Computed values

## monoclinic HfO2 [P21/c], Ba on Hf's site next to Zr on Hf's site, charge -1, spin 1/2, about C1 symmetry, nucleus: Hf with 7 O at 2.00 to 2.74 Å, 2.74 Å from the atom with the most spin
r2SCAN on HSE06 geometries results
remark: this charge is never the stable one
spin density integrated over the atom's Voronoi cell: -0.009 electrons

## c-Si, Au_Si–Mn_i pair, charge +1, spin 3/2, about C3v symmetry, nucleus: Mn with 9 Si at 2.51 to 2.77 Å and 1 Au at 2.57 Å, part of the defect and with the most spin
PBEsol on HSE06 geometries results
remark: may be spin-contaminated; sensitive to the k-mesh
spin density integrated over the atom's Voronoi cell: 2.936 electrons

## 4H-SiC, Cl_C–Ti_Si pair, 4H polytype, charge 0, spin 1/2, on the quasi-cubic site of C and the quasi-cubic site of Si, about Cs symmetry, nucleus: Si with 3 C at 1.82 to 1.84 Å and 1 Cl at 2.24 Å, 3.84 Å from the atom with the most spin, mean of 2 alike
r2SCAN on HSE06 geometries results
remark: the ground state is unsure
spin density integrated over the atom's Voronoi cell: 0.014 electrons